With G0W0@r2SCAN, we obtain for W3MoSe8 [P-6m2] (start: r²SCAN, carriers: holes) a hole mass by G0W0, in the lightest direction of 0.63 mₑ, a hole mass by G0W0, in the heaviest direction of 5.36 mₑ, an assured density-of-states mass of the holes by G0W0 of 0.91 mₑ, a complexity factor of the holes by G0W0 of 1.3 and an assured complexity factor of the holes by G0W0 of 0.8.
Calculations on CaC2-type BaO2 (start: r²SCAN, carriers: holes) with G0W0@r2SCAN yield a hole mass by G0W0, in the lightest direction of 1.38 mₑ, a hole mass by G0W0, in the heaviest direction of 5.81 mₑ, an assured density-of-states mass of the holes by G0W0 of 3.42 mₑ, a complexity factor of the holes by G0W0 of 1.6 and an assured complexity factor of the holes by G0W0 of 1.6.
With G0W0@r2SCAN, we obtain for Ba2Ho(BO3)2Cl [No. 11] (start: r²SCAN, carriers: holes) (remark: without spin-orbit coupling) a hole mass by G0W0, in the lightest direction of 1.86 mₑ, a hole mass by G0W0, in the heaviest direction of 15.23 mₑ, an assured density-of-states mass of the holes by G0W0 of 3.12 mₑ, a complexity factor of the holes by G0W0 of 1.1 and an assured complexity factor of the holes by G0W0 of 1.1.